Compound	Space group	System	Theory	Remark	Result	experiment
PdSeS	Pca21	(100) surface, 5.7 Å film	PBE	doubtful: it includes the strain energy of another functional's geometry	surface energy 0.6 J/m2	-
Sc3In2N5	C2/m	Pb substituting for In, 1 in 6	LAK	doubtful: it includes the strain energy of another functional's geometry	substitution energy 3.0 eV	-
triclinic Al5Ga2As7	No. 1	neutral Ga vacancy (V_Ga), vs. pure elements, 28 atoms/cell	PBE	doubtful: it includes the strain energy of another functional's geometry	formation energy 3.5 eV	-
orthorhombic PtRu3	No. 44	(100) facet, 5.4 Å thick film	r2SCAN	-	density of states within about 0.2 eV of the Fermi level 1.411 states/eV per atom	-
triclinic ordered Si0.5Sn0.5	No. 1	Si-site Al (Al_Si) (site 4 of 4), on 1 of 16 sublattice sites	rVV10	doubtful: it includes the strain energy of another functional's geometry	substitution energy -0.2 eV	-
rhombohedral AuPd	No. 166	Au-site Hg (Hg_Au), on 1 of 16 sublattice sites	LDA	-	substitution energy -0.3 eV	-
monoclinic NbTaAs2P2	No. 8	-	PET-MAD-S 1.6 (machine-learned potential)	-	volume 17 Å³/atom	-
monoclinic FeZr2HfSc3Te2	No. 6	-	MACE-MPA-0 (machine-learned potential)	-	transverse speed of sound in a polycrystal 2.319 km/s; elastic Debye temperature 277.0 K	-
post-perovskite RhCaO3	-	O-site N (N_O) (4-fold site), 8.33% N doping	SCAN	doubtful: the run may have ended in a false, metastable or unconverged electronic or spin state	density of states within about 0.4 eV of the Fermi level 0.473 states/eV per atom; net spin moment of the cell 0.001 μB; largest spin moment on one atom 0.000 μB	-
hexagonal PdPtSi	No. 189	-	PET-OMat-S (machine-learned potential)	-	volume 15 Å³/atom	-
hexagonal iron selenide	No. 194	(11-20) facet, 7.4 Å thick film	PBEsol	-	surface energy 0.7 J/m2	-
tetragonal tungsten trioxide	No. 123	neutral O vacancy (V_O) (site 2 of 2), 32-atom supercell at -0.5% (001) epitaxial strain	PBE	-	theoretical widest gap near the Fermi level 0.579 eV; theoretical gap between filled and empty levels 0.000 eV	undoped WO3 (phase not stated): band gap = 2.7 eV (indirect, approximate)
triclinic Se5S4	No. 1	-	PBE+D3(BJ)	-	theoretical band gap 1.0 eV	-
orthorhombic AlAg3	No. 59	(100) facet, 6.9 Å thick film	PBEsol	doubtful	density of states within about 0.2 eV of the Fermi level 0.444 states/eV per atom	-
ZrS2	P21/c	neutral Zr interstitial, 24-atom cell, S-rich	SevenNet-0 (machine-learned potential)	-	formation energy 2.9 eV	-
tetragonal ZrHfSi2O8	No. 119	neutral Si vacancy (V_Si) (site 1 of 2), vs. pure elements, 36 atoms/cell	PBEsol	-	formation energy 15.3 eV	-